Simulation summary

ordered Zr0.6Ti0.4S2 (C2/m) was studied in HISS (remark: doubtful), where its effective mass of electrons equals 0.84 m0.

Al5As2Sb3 (Cm) was studied in DFT-r2SCAN, where its effective mass of electrons equals 0.37 m0.

ScBiTe3 (R3m) was studied in rev-vdW-DF2, where its effective mass of electrons equals 1.13 m0.

AgAuIn2O4 (P2/m) was studied in DFT-HSE06, where its effective mass of electrons equals 0.48 m0.